Calculated properties

Pt2AuCu5 (I4/mmm)
functional: DFT-HSE06
DOS within ~0.4 eV of EF: 0.240 states/eV per atom

ScHfMo4 (F-43m), neutral molybdenum on the hafnium site (MoHf), periodic cell with 24 atoms
functional: DFT (LDA)
DOS within ~0.4 eV of EF: 0.730 states/eV per atom

SrHfB2C2 (P-3m1)
functional: DFT (LDA)
DOS within ~0.4 eV of EF: 0.186 states/eV per atom

YSc2Pd4In (R-3m), neutral Y-on-In antisite, 32-atom cell
functional: DFT-r2SCAN
DOS within ~0.4 eV of EF: 0.572 states/eV per atom

Mo3VS3Te5 (P1), tungsten at the molybdenum position (W_Mo) (site 1 of 3), 1 of 6 replaced
functional: rVV10
remark: doubtful: it relaxed to a cell whose proportions differ from the given one's by over 8%
DOS within ~0.4 eV of EF: 0.361 states/eV per atom

Nb2Ni3Si (R-3m), neutral nickel on the niobium site (NiNb), periodic cell with 24 atoms
functional: DFT-r2SCAN
DOS within ~0.4 eV of EF: 0.966 states/eV per atom

Ti3InS6 (P-3m1), As substituting for S (site 1 of 3), 1 in 18
functional: DFT-HSE06
DOS within ~0.4 eV of EF: 0.247 states/eV per atom

MgZr3C2 (P63/mmc), neutral argon interstitial (Ar_i), periodic cell with 36 atoms
functional: DFT-r2SCAN
DOS within ~0.4 eV of EF: 0.478 states/eV per atom

Ba3In5 (P63/mmc)
functional: r²SCAN+SOC
DOS within ~0.4 eV of EF: 0.483 states/eV per atom

LaSc2Zn (P4/mmm), zirconium at the scandium position (ZrSc), 1 of 16 replaced
functional: DFT-PBEsol
DOS within ~0.4 eV of EF: 1.168 states/eV per atom

Ti2NbC2N (I4mm), neutral Ti vacancy (next to 5 C and 1 N), 30-atom cell
functional: DFT-r2SCAN
DOS within ~0.4 eV of EF: 0.277 states/eV per atom

LaRuCoB2 (I-4m2), neutral La vacancy, 25-atom cell
functional: BLYP
DOS within ~0.4 eV of EF: 0.505 states/eV per atom

Ti6WIr5 (Cmmm)
functional: DFT-HSE06
DOS within ~0.4 eV of EF: 0.616 states/eV per atom

Mg4IrRh3 (R-3m)
functional: DFT-HSE06
DOS within ~0.4 eV of EF: 0.369 states/eV per atom

InVCGe, two-dimensional crystal
functional: DFT (LDA)
DOS within ~0.4 eV of EF: 0.545 states/eV per atom

Ta2Sn3S2Se8 (P3m1), neutral vacant selenium site (VSe) (site 6 of 8), periodic cell with 45 atoms
functional: optB88-vdW
DOS within ~0.4 eV of EF: 0.324 states/eV per atom

TiNbSi4 (C2/m), neutral vacant niobium site (VNb), periodic cell with 36 atoms
functional: BEEF-vdW
DOS within ~0.4 eV of EF: 0.333 states/eV per atom

Sc3Ni8In (P3m1)
functional: DFT-r2SCAN
DOS within ~0.4 eV of EF: 0.806 states/eV per atom

beta-molybdenum diboride (R-3m), sodium at the molybdenum position (NaMo), 1 of 8 replaced
functional: DFT-HSE06
DOS within ~0.4 eV of EF: 0.192 states/eV per atom

Nb5Fe4Si4 (I4/m), neutral niobium on the silicon site (NbSi), periodic cell with 26 atoms
functional: r²SCAN+rVV10
DOS within ~0.4 eV of EF: 0.705 states/eV per atom

Ni5Al2Ge (C2/m), gallium at the germanium position (GaGe), 1 of 4 replaced
functional: DFT-PBEsol
DOS within ~0.4 eV of EF: 0.604 states/eV per atom

LaY4Cu5 (P4/mmm), lutetium at the yttrium position (LuY) (site 2 of 2), 1 of 16 replaced
functional: DFT-PBEsol
DOS within ~0.4 eV of EF: 0.769 states/eV per atom

TaSn2SSe5 (Cm), neutral lithium interstitial (Li_i), periodic cell with 27 atoms
functional: N12
DOS within ~0.4 eV of EF: 0.296 states/eV per atom

Mg6RhIn2 (P31m)
functional: optB88-vdW
remark: doubtful
DOS within ~0.4 eV of EF: 0.365 states/eV per atom

ZrVB4 (P6/mmm), niobium at the zirconium position (Nb_Zr), 1 of 4 replaced
functional: optB88-vdW
DOS within ~0.4 eV of EF: 0.376 states/eV per atom

dinickel germanide (P63/mmc), molybdenum at the germanium position (MoGe), 16.7% Mo doping
functional: DFT-PBEsol
DOS within ~0.4 eV of EF: 0.648 states/eV per atom

CaPtAl4 (P21/m), zinc at the aluminum position (ZnAl) (4-fold site), 1 of 16 replaced
functional: DFT-r2SCAN
DOS within ~0.4 eV of EF: 0.307 states/eV per atom

Pd12Ag3Cu (P4/mmm), neutral palladium on the silver site (PdAg) (site 1 of 2), periodic cell with 32 atoms
functional: DFT-r2SCAN
DOS within ~0.4 eV of EF: 1.071 states/eV per atom

L21 MnCo2Al, cadmium at the aluminum position (CdAl), 1 of 8 replaced
functional: DFT (LDA)
DOS within ~0.4 eV of EF: 0.932 states/eV per atom
spin polarization P close to the Fermi level: 57.71 %
total spin moment ms of the cell: 31.39 μ_B
largest on-site spin moment: 2.621 μ_B

LaZrTe3 (C2/m)
functional: optPBE-vdW
DOS within ~0.4 eV of EF: 0.554 states/eV per atom

WFe4Al (F-43m), gallium at the aluminum position (GaAl), 1 of 4 replaced
functional: v2-sregTM
DOS within ~0.4 eV of EF: 0.797 states/eV per atom
spin polarization P close to the Fermi level: -6.23 %
total spin moment ms of the cell: 26.18 μ_B
largest on-site spin moment: 1.822 μ_B

ordered Mg2.5Cd0.5La4Ge (I4/mmm)
functional: DFT-PBEsol
DOS within ~0.4 eV of EF: 0.949 states/eV per atom
enthalpy of mixing ΔH_mix from the P4/mmm end members Mg3La4Ge and Cd3La4Ge: -0.039 meV/atom